r²SCAN predicts that CuNiZn₂Ge (space group P2/c, no. 13) (2:2 superlattice) has an average distance from Ni to its 11 nearest neighbors of 2.534 Å and an average distance from Cu to its 11 nearest neighbors of 2.571 Å.
HSE03 predicts that an atomically thin sheet of NpO₂F₂ (bilayer, 0° twist, O atop F) has an IP of 9.44 eV.